r²SCAN gives sodium nitrate (NaNO3) (space group Fdd2) a density of 2.27 g/cm³ and a cohesive energy of 3.86 eV/atom. When NaNO3 (R-3c) is measured, the cohesive energy is 1795.4 kJ/mol (298 K). When NaNO3 (soda niter, R-3c) is measured, the density is 2.261 g/cm³ (from X-ray cell).
r2SCAN+rVV10 predicts that BaPb3 (space group Pm-3m) (without spin polarization) has a density of 9.70 g/cm³, a cohesive energy of 3.36 eV/atom and a states at Fermi level of 0.20 per eV per atom. In experiments on BaPb3 (Mg3In type, R-3m), the density is 9.62 g/cm³ (single crystal, X-ray density, single-crystal X-ray diffraction).
r²SCAN predicts that ZrTiAs2 (space group P63mc) has a density of 6.35 g/cm³, an energy above competing phases of 9 meV/atom, a cohesive energy of 5.22 eV/atom and a states at Fermi level of 0.41 per eV per atom.
r2SCAN+U predicts that MnRhO3 (space group C2) has a density of 6.53 g/cm³.